optB88-vdW predicts that intermetallic RuCoNi₂ (F4̄3m, #216) (in the unit cell of FeCoNi₂) has a calculated energy gap of 0.00 eV.

GGA-PBEsol predicts that intermetallic MnAg₂Sn (Fm3̄m, #225) has a V/N of 17.7 Å3/atom.

r²SCAN gives yttrium scandium indium nitride (YSc₂InN₄) (I4̄m2, #119) (+1.5% (001) biaxial strain) (remark: without LO-TO splitting) a highest optical phonon frequency at Γ of 546 cm-1.

GGA-PBEsol predicts that zirconium tungsten telluride (ZrWTe₈) (P422, #89) has a N(E) within ~0.2 eV of EF of 0.305 states/eV per atom.